First-principles data

Within r2SCAN+rVV10, the reaction SiHCl3(g) → SiCl3* + H* (dissociative adsorption) at neighbouring atoms of two dimers in one row (bare Si and bare Si) on Si(001)-(2×1) with all other surface sites capped by H (2.36 nm² simulation cell) is found to have a bond distance of the new Si-Si bond in the product state of 2.33 Å and a d(H-Si) of the new bond, product of 1.49 Å.
The reaction SiHCl(g) → SiHCl* (addition to dangling bonds; the Si atom bridges the two sites) at an atom of a step's edge and the lower terrace's nearest (bare Si and bare C) on otherwise H-covered 4H-SiC(000-1) with bilayer steps (2.62 nm² cell) was studied in r2SCAN+rVV10, where its bond distance of the new Si-Si bond in the product state equals 2.50 Å and its d(Si-C) of the new bond, product equals 1.91 Å.
The reaction SiHCl3(g) → SiHCl2* + Cl* (dissociative adsorption) at the two atoms of one dimer (bare Si and bare Si) on otherwise H-covered Si(001)-2×1, with one Ge atom in the nearest like top site that isn't bonded to the site (2.36 nm² cell) was studied in r2SCAN+rVV10, where its bond distance of the new Si-Si bond in the product state equals 2.34 Å and its d(Cl-Si) of the new bond, product equals 2.08 Å.